Calculated properties

KNaZnO2 (C2/c) / DFT (r2SCAN) / rms displacement along one axis at 298 K (K) 0.157 Å / rms displacement along one axis at 298 K (Na) 0.116 Å / rms displacement along one axis at 298 K (Zn) 0.099 Å / rms displacement along one axis at 298 K (O) 0.114 Å
3R-LaCuO2 / DFT (r2SCAN) / rms displacement along one axis at 298 K (La) 0.094 Å / rms displacement along one axis at 298 K (Cu) 0.116 Å / rms displacement along one axis at 298 K (O) 0.100 Å
ordered Cd0.2Zn0.8Se (R3m) / DFT (r2SCAN) / rms displacement along one axis at 298 K (Cd) 0.139 Å / rms displacement along one axis at 298 K (Zn) 0.116 Å / rms displacement along one axis at 298 K (Se) 0.104 Å
Dy4Rh7Ge6 (Im-3m) / DFT (r2SCAN) / rms displacement along one axis at 298 K (Dy) 0.078 Å / rms displacement along one axis at 298 K (Rh) 0.066 Å / rms displacement along one axis at 298 K (Ge) 0.070 Å
AuGaCr4S8 (F-43m) / DFT (r2SCAN) / rms displacement along one axis at 298 K (Au) 0.115 Å / rms displacement along one axis at 298 K (Ga) 0.081 Å / rms displacement along one axis at 298 K (Cr) 0.077 Å / rms displacement along one axis at 298 K (S) 0.080 Å
SrCu3Ru4O12 (Im-3) / DFT (r2SCAN) / rms displacement along one axis at 298 K (Sr) 0.068 Å / rms displacement along one axis at 298 K (Cu) 0.062 Å / rms displacement along one axis at 298 K (Ru) 0.050 Å / rms displacement along one axis at 298 K (O) 0.072 Å
γ-CuMoO4 / DFT (r2SCAN) / rms displacement along one axis at 298 K (Cu) 0.087 Å / rms displacement along one axis at 298 K (Mo) 0.073 Å / rms displacement along one axis at 298 K (O) 0.105 Å
ZnScCrO4 (Imma) / r2SCAN+U / rms displacement along one axis at 298 K (Zn) 0.073 Å / rms displacement along one axis at 298 K (Sc) 0.066 Å / rms displacement along one axis at 298 K (Cr) 0.058 Å / rms displacement along one axis at 298 K (O) 0.068 Å
half-Heusler ZrRuTe / DFT (r2SCAN) / rms displacement along one axis at 298 K (Zr) 0.063 Å / rms displacement along one axis at 298 K (Ru) 0.063 Å / rms displacement along one axis at 298 K (Te) 0.063 Å
CaYAgTe2Se (Cmcm) / r2SCAN+rVV10 / rms displacement along one axis at 298 K (Ag) 0.127 Å / rms displacement along one axis at 298 K (Ca) 0.136 Å / rms displacement along one axis at 298 K (Y) 0.098 Å / rms displacement along one axis at 298 K (Te) 0.101 Å / rms displacement along one axis at 298 K (Se) 0.101 Å
Cd3Al2Si3O12 (Ia-3d) / DFT (r2SCAN) / rms displacement along one axis at 298 K (Cd) 0.075 Å / rms displacement along one axis at 298 K (Al) 0.061 Å / rms displacement along one axis at 298 K (Si) 0.055 Å / rms displacement along one axis at 298 K (O) 0.069 Å
RbK2Br3 (P-3m1) / r2SCAN+rVV10 / rms displacement along one axis at 298 K (Rb) 0.168 Å / rms displacement along one axis at 298 K (K) 0.167 Å / rms displacement along one axis at 298 K (Br) 0.167 Å
PtIn6Si2O9 (Fm-3m) / DFT (r2SCAN) / rms displacement along one axis at 298 K (Pt) 0.062 Å / rms displacement along one axis at 298 K (In) 0.078 Å / rms displacement along one axis at 298 K (Si) 0.063 Å / rms displacement along one axis at 298 K (O) 0.083 Å
La2ZrSe5 (Pnma) / r2SCAN+rVV10 / rms displacement along one axis at 298 K (La) 0.089 Å / rms displacement along one axis at 298 K (Zr) 0.083 Å / rms displacement along one axis at 298 K (Se) 0.090 Å
WTe2 (R3m) / r2SCAN+rVV10 / rms displacement along one axis at 298 K (W) 0.079 Å / rms displacement along one axis at 298 K (Te) 0.083 Å
Fe6O7F5 (C2) / r2SCAN+U / rms displacement along one axis at 298 K (Fe) 0.070 Å / rms displacement along one axis at 298 K (O) 0.081 Å / rms displacement along one axis at 298 K (F) 0.093 Å
α-HfNBr / r2SCAN+rVV10 / rms displacement along one axis at 298 K (Hf) 0.081 Å / rms displacement along one axis at 298 K (N) 0.087 Å / rms displacement along one axis at 298 K (Br) 0.133 Å
MgCoGaO4 (P4122) / r2SCAN+U / rms displacement along one axis at 298 K (Mg) 0.064 Å / rms displacement along one axis at 298 K (Co) 0.049 Å / rms displacement along one axis at 298 K (Ga) 0.057 Å / rms displacement along one axis at 298 K (O) 0.063 Å
Si2ON2 (Cmc21) / DFT (r2SCAN) / rms displacement along one axis at 298 K (Si) 0.054 Å / rms displacement along one axis at 298 K (O) 0.081 Å / rms displacement along one axis at 298 K (N) 0.065 Å
ZrRhAs (F-43m) / DFT (r2SCAN) / rms displacement along one axis at 298 K (Zr) 0.063 Å / rms displacement along one axis at 298 K (Rh) 0.067 Å / rms displacement along one axis at 298 K (As) 0.068 Å
Ca2YBiO6 (R3) / DFT (r2SCAN) / rms displacement along one axis at 298 K (Ca) 0.081 Å / rms displacement along one axis at 298 K (Y) 0.066 Å / rms displacement along one axis at 298 K (Bi) 0.058 Å / rms displacement along one axis at 298 K (O) 0.086 Å
K2NbF7 (P21/c) / DFT (r2SCAN) / rms displacement along one axis at 298 K (K) 0.144 Å / rms displacement along one axis at 298 K (Nb) 0.110 Å / rms displacement along one axis at 298 K (F) 0.170 Å
SrCuInTe3 (P21/m) / r2SCAN+rVV10 / rms displacement along one axis at 298 K (Sr) 0.119 Å / rms displacement along one axis at 298 K (Cu) 0.135 Å / rms displacement along one axis at 298 K (In) 0.124 Å / rms displacement along one axis at 298 K (Te) 0.112 Å
Li6ZnO4 (P42/nmc) / DFT (r2SCAN) / rms displacement along one axis at 298 K (Li) 0.100 Å / rms displacement along one axis at 298 K (Zn) 0.076 Å / rms displacement along one axis at 298 K (O) 0.077 Å
Sr3CdPtO6 (R-3c) / DFT (r2SCAN) / rms displacement along one axis at 298 K (Sr) 0.077 Å / rms displacement along one axis at 298 K (Cd) 0.080 Å / rms displacement along one axis at 298 K (Pt) 0.055 Å / rms displacement along one axis at 298 K (O) 0.083 Å
AgAlSiO4 (I-4) / DFT (r2SCAN) / rms displacement along one axis at 298 K (Ag) 0.123 Å / rms displacement along one axis at 298 K (Al) 0.078 Å / rms displacement along one axis at 298 K (Si) 0.078 Å / rms displacement along one axis at 298 K (O) 0.099 Å
Pd3B (Pnma) / DFT (r2SCAN) / rms displacement along one axis at 298 K (Pd) 0.076 Å / rms displacement along one axis at 298 K (B) 0.095 Å
Ba2ZrTiN4 (P4mm) / DFT (r2SCAN) / rms displacement along one axis at 298 K (Ba) 0.091 Å / rms displacement along one axis at 298 K (Zr) 0.062 Å / rms displacement along one axis at 298 K (Ti) 0.065 Å / rms displacement along one axis at 298 K (N) 0.089 Å
SrGa2S4 (Cccm) / DFT (r2SCAN) / rms displacement along one axis at 298 K (Sr) 0.114 Å / rms displacement along one axis at 298 K (Ga) 0.100 Å / rms displacement along one axis at 298 K (S) 0.103 Å
SrNb2O6 (C2/m) / DFT (r2SCAN) / rms displacement along one axis at 298 K (Sr) 0.098 Å / rms displacement along one axis at 298 K (Nb) 0.068 Å / rms displacement along one axis at 298 K (O) 0.096 Å
Er3Cu3Sb4 (I-43d) / DFT (r2SCAN) / rms displacement along one axis at 298 K (Er) 0.089 Å / rms displacement along one axis at 298 K (Cu) 0.086 Å / rms displacement along one axis at 298 K (Sb) 0.076 Å
AuIn5S8 (F-43m) / DFT (r2SCAN) / rms displacement along one axis at 298 K (Au) 0.210 Å / rms displacement along one axis at 298 K (In) 0.117 Å / rms displacement along one axis at 298 K (S) 0.107 Å